Simulation summary

According to r2SCAN+rVV10+SOC, tetragonal SrAu₃Ga (space group P4/nmm, tetragonal) (remark: doubtful: it includes the strain energy of another functional's geometry) has a heat of formation of -0.58 eV per atom.

At the HSE06 level, tetragonal LiSr₂AuO₄ (space group P4/mmm, tetragonal) (+2% biaxial strain in the (001) plane) shows a calculated electronic band gap of 2.95 eV.

At the HSE06 level, In4NSb3 (space group R3m) (at 1.5 GPa) shows a density of states within about 0.2 eV of the Fermi energy of 0.126 states/eV per atom.

According to r2SCAN, HfPdCu (space group I4mm) has a heat of formation of -0.54 eV per atom.

According to HSE06, Sc2Fe9Ga (space group P4/mmm) has a calculated electronic band gap of 0.00 eV.

At the Stillinger-Weber (force field) level, orthorhombic Cd₃STe₂ (space group Imm2, orthorhombic) (-3% biaxial strain in the (001) plane, other dimensions held) shows an energy difference ΔE with respect to the unstrained lattice of 18.39 meV per atom and an average in-plane stress (σxx + σyy)/2 (tensile > 0) of -3.378 GPa.

At the PBEsol level, orthorhombic FeMnSe₃ (space group Cmc2₁, orthorhombic) shows a net magnetic moment μ of 0.43 μB per atom.

According to r2SCAN+SOC, Ta3Mo4 (space group I4/mmm) (on the lattice of Ta3V4) has a density of states within about 0.2 eV of the Fermi energy of 0.485 states/eV per atom.

At the MS2 level, trigonal Ga₂AlAs₂P (space group P3m1, trigonal) (remark: doubtful: it includes the strain energy of another functional's geometry) shows a heat of formation of -0.44 eV per atom.

At the GLLB-SC level, C6N6Se3 (space group P21) (at 2 GPa) shows an electron effective mass m* of 1.99 m₀.

According to HSE06+BSE, monoclinic RbSeO₂F (space group P2₁/m, monoclinic) has a lowest direct exciton binding energy of 2.877 eV and a photon energy of the first optically allowed exciton resonance of 2.344 eV.

According to r2SCAN, triclinic Ba₄Hg₂AsP₃ (space group P1, triclinic) (Cm order with 31% unlike pairs) has an atomic volume of 31.7 Å³/atom.